{"formula": "PtNiSi2(100) surface", "sg": "Pmn21", "case": "10.5 Å thick", "xc": "PBEsol", "work function [eV]": 5.0}
{"formula": "Cu2NF", "sg": "P-4m2", "case": "C substituting for N, 25% C", "xc": "r²SCAN", "density of states within about 0.4 eV of the Fermi level [states/eV per atom]": 0.314}
{"formula": "VO2(B)", "case": "(001) surface plane, 6.2 Å thick", "xc": "PBE", "surface energy [J/m2]": 0.4}
{"formula": "GeSiO4", "sg": "P-421m", "xc": "revPBE", "calculated band gap [eV]": 2.8}